crystal, symmetry, system, functional, remark, electron effective mass [m_0], observed
rutile TiO2, -, -, GFN1-xTB (tight binding), -, 1.15, "TiO2 (anatase, I41/amd): electron mass 1 m_e (approximate)"
Sc4GaN5 (scandium gallium nitride), I4/mmm, -, r²SCAN, -, 0.26, -
Li3TaO4 (lithium tantalum oxide), Pmn21, -, GGA-PBE, -, 0.67, -
AlB3N3P, Pmm2, external pressure of 3 GPa, GFN1-xTB (tight binding), -, 0.57, -
Ge4SSe2Te, Pm, "ε_[001] = +1.5%, uniaxial", GGA-PBEsol, -, 0.24, -
Zn3TeO6, R3, -, GGA-PBEsol, -, 0.22, -
MgZnO2 (magnesium zinc oxide), R-3m, under biaxial strain of +2% in the (0001) plane, GGA-PBE, -, 0.25, -
LiHO, Pmc21, -, GGA-PBE, -, 0.55, -
ScSbSeTe2, -, "2D sheet, biaxial strain ε_∥ = +2%", r²SCAN, -, 0.28, -
NaLiNb2O6 (sodium lithium niobium oxide), R3, -, GGA-PBEsol, -, 1.20, -
α-GaAsO4, P3121, +1.5% biaxial strain in the (11-20) plane, DFT-LDA, -, 0.46, -
Sn4S5Se3, Cm, "(001) plane strained biaxially by -3%, remaining dimensions unchanged", DFT-LDA, doubtful: the gap is so narrow that the bands may be inverted, 0.33, -
ScAl3O6 (scandium aluminum oxide), R3, -, GGA-PBE, -, 2.54, -
InAl2N3, P63mc, -, AM05, -, 0.22, -
CdS (cadmium sulfide), P63mc, -, mBJ, -, 0.25, CdS (phase not stated): electron mass 0.2 m_e (isotropic)
Li7NbO6, R3, +1% biaxial strain in the (10-10) plane, GGA-PBE, doubtful, 2.60, -
YTaO4 (yttrium tantalum oxide), P-4m2, -, DFT-LDA, doubtful, 0.65, -
MgZnSnO4, Imma, +2% biaxial strain in the (001) plane, GGA-PBEsol, -, 0.27, -
cubic BaTiO3, Pm-3m, "ε_[110] = -2.4%, uniaxial", r²SCAN, doubtful: the result may have an error that comes from the set-up or the analysis, 0.63, BaTiO3 (P4mm): electron mass 6.5 m_e (n-type)
In2Ga2Al3As7, I-4m2, on the lattice of In2Ga2Al3P7, r²SCAN, doubtful, 0.32, -
AlGa2As3 (aluminum gallium arsenide), I-4m2, -, r²SCAN, -, 0.09, -
KScHf2O6 (potassium scandium hafnium oxide), I-42m, -, GGA-PBEsol, doubtful, 4.25, -
Sc2AlInN4 (scandium aluminum indium nitride), Pmm2, under biaxial strain of -2.4% in the (001) plane, GGA-PBEsol, doubtful, 0.52, -
NaCuH2Te2, Pccm, -, GGA-PBE, doubtful, 0.36, -
LuIn3O6 (lutetium indium oxide), R3, -, WC, -, 0.21, -
HfZrSn2O8 (hafnium zirconium tin oxide), P-4m2, -, GGA-PBEsol, -, 0.46, -
SiO2, Cc, +3% uniaxial strain along [010], GGA-PBE, -, 0.56, "SiO2 (amorphous): electron mass 0.5 m_e (film, tunnelling effective mass, thermally grown thin oxide, Fowler-Nordheim tunnelling)"
sibirskite (CaHBO3), -, under biaxial strain of -1% in the (001) plane, GGA-PBE, -, 0.52, -
GaAl3B2As6, Cm, -, DFT-LDA, -, 0.22, -
thenardite (Na2SO4), -, -, PBE+D3, -, 0.53, -
ScGaO3 (scandium gallium oxide), C2/m, "ε_[100] = -2%, uniaxial", GGA-PBE, -, 0.45, -
LaYAl2O6 (lanthanum yttrium aluminum oxide), R32, -, vdW-DF-C09, -, 1.29, -